Computed values

With r2SCAN meta-GGA, we obtain for EuMn2As2 (space group P-3m1) (remark: not the ground state; doubtful) a formation energy of -0.85 eV per atom.

Calculations on Sc3PS2 (space group Immm) with SevenNet-l3i5 (machine-learned potential) yield a shear modulus (Hill average) of 51.73 GPa, a Young's modulus (Hill average) of 133.9 GPa, a Poisson's ratio (Hill average) of 0.295, a longitudinal speed of sound in a polycrystal of 7.145 km/s, a transverse speed of sound in a polycrystal of 3.854 km/s and an elastic Debye temperature of 486.3 K.

Calculations on Mg2CdZnTe4 (space group P-4m2) with rSCAN yield a computed band gap of 1.97 eV.

Calculations on Mg2SnS3O (space group Cm) (+1.8% shear strain between [001] and [010]) with HSE06 hybrid DFT yield a lowest optical phonon at the zone centre (negative if imaginary) of 85.00 cm⁻¹.